{"formula": "AcCuNb2O7", "sg": "I-4m2, no. 119", "xc": "DFT (r2SCAN)", "cell volume per atom [Å³ per atom]": 13.5}
{"formula": "CsAu2As", "sg": "Fd-3m, no. 227", "xc": "DFT (r2SCAN)", "calculated lowest direct bandgap [eV]": 1.53}
{"formula": "V5O6", "sg": "P-1", "xc": "r2SCAN+U", "maximum magnetic moment on an individual atom [Bohr magnetons]": 1.99, "magnetisation μ0M [T]": 0.00, "energy of the lowest non-ferromagnetic order relative to the ferromagnetic state [meV per magnetic atom]": -195}
{"formula": "SrSnN2", "sg": "R-3m, no. 166", "xc": "AFQMC on cohesion (against r2SCAN)", "auxiliary-field quantum Monte Carlo correction to the cohesive energy [eV atom⁻¹]": 0.05}
{"formula": "NaLi2YP2", "sg": "P-3m1, no. 164", "xc": "PBEsol, from the elastic constants", "polycrystalline longitudinal sound velocity [km s⁻¹]": 6.08, "polycrystalline transverse sound velocity [km s⁻¹]": 3.95, "Debye temperature (TD) derived from the elastic tensor [K]": 491}
{"formula": "YCoNi2", "sg": "R-3m, no. 166", "xc": "DFT (PBEsol)", "ρ [g cm⁻³]": 7.97, "DOS at the Fermi level [per eV per atom]": 1.10}
{"formula": "CsZnBr3", "sg": "Pm-3m, no. 221", "xc": "r2SCAN+rVV10", "magnetization M [μB per atom]": 0.00}
{"formula": "monazite-type CaSO4", "sg": "P21/c", "xc": "DFT (r2SCAN)", "calculated lowest direct bandgap [eV]": 7.17}
{"formula": "Tl4CaO3", "sg": "R3m, no. 160", "xc": "hybrid DFT (HSE06)", "calculated E_gap [eV]": 1.44}
{"formula": "ScMnSi", "sg": "P-62m, no. 189", "case": "non-spin-polarized", "xc": "DFT (r2SCAN)", "cell volume per atom [Å³ per atom]": 14.7}
{"formula": "Ho4MnS7", "sg": "Cm, no. 8", "xc": "DFT (r2SCAN)", "remark": "4f moments left out", "maximum magnetic moment on an individual atom [Bohr magnetons]": 4.34, "magnetisation μ0M [T]": 0.00, "energy of the lowest non-ferromagnetic order relative to the ferromagnetic state [meV per magnetic atom]": -9}
{"formula": "USiO4", "sg": "I41/amd", "xc": "r2SCAN+U", "maximum magnetic moment on an individual atom [Bohr magnetons]": 1.69, "magnetisation μ0M [T]": 0.00, "energy of the lowest non-ferromagnetic order relative to the ferromagnetic state [meV per magnetic atom]": -6}
{"formula": "Fe2PtGa", "sg": "F-43m, no. 216", "xc": "DFT (r2SCAN)", "ΔHf [eV atom⁻¹]": -0.31}
{"formula": "EuPO2N", "sg": "Cmc21", "xc": "r2SCAN+rVV10", "calculated E_gap [eV]": 0.21}
{"formula": "Cs2ZrCl6", "sg": "Fm-3m, no. 225", "expt.": "density 3.33 g/cm³ (cubic)", "xc": "DFT (r2SCAN)", "ρ [g cm⁻³]": 3.26, "decomposition energy ΔEd (compound minus competing phases) [meV/atom]": -162, "E_coh [eV atom⁻¹]": 3.98}
{"formula": "MnNiZn", "sg": "I4mm, no. 107", "xc": "DFT (r2SCAN)", "magnetization M [μB per atom]": 1.44}